Calculated properties

Calculations on Rb2Zn3GeAs4 in C222 with r2SCAN+rVV10 yield an average volume per atom of 24.2 Å³ per atom.

Calculations on Hf2Co3BeSi4 in P-4m2 with DFT (r2SCAN) yield an average volume per atom of 13.0 Å³ per atom.

With DFT (PBE), we obtain for rhombohedral CuSn2P2 (copper tin phosphide) in R-3m, rhombohedral a formation energy from the elements of 0.07 eV per atom.

With r2SCAN+D4, we obtain for rhombohedral Li4BiS2Cl3 in R-3m, rhombohedral a net magnetic moment μ of 0.00 μ_B/atom.

Calculations on hexagonal NaMgP (sodium magnesium phosphide) in P63/mmc, hexagonal with DFT (r2SCAN) yield a theoretical density of 2.05 g/cc, an energy relative to the most stable decomposition products of 133 meV atom⁻¹ and a cohesion energy of 2.69 eV per atom.

With hybrid DFT (HSE06), we obtain for tetragonal CsK2CdI5 (cesium potassium cadmium iodide) in I4/mcm, tetragonal a theoretical electronic band gap of 3.50 eV.

With DFT (r2SCAN), we obtain for BiAsO3 in P-1 a formation energy from the elements of -1.31 eV per atom.

Calculations on orthorhombic Sr(OCN)2 in Fdd2, orthorhombic with DFT (PBE) yield an average volume per atom of 15.3 Å³ per atom.

With DFT (r2SCAN), we obtain for monoclinic NaSr2LaTe4 (sodium strontium lanthanum telluride) in P2/m, monoclinic a formation energy from the elements of -1.83 eV per atom.

Calculations on rhombohedral intermetallic Ni5CuGa2Al2 in R-3m, rhombohedral with DFT (r2SCAN) yield a net magnetic moment μ of 0.00 μ_B/atom.

With DFT (r2SCAN), we obtain for pyrochlore Hg2Nb2O7 a net magnetic moment μ of 0.00 μ_B/atom.

Calculations on triclinic Sr2ScMoO6 (strontium scandium molybdenum oxide) in P-1, triclinic with r2SCAN+U yield a net magnetic moment μ of 0.00 μ_B/atom.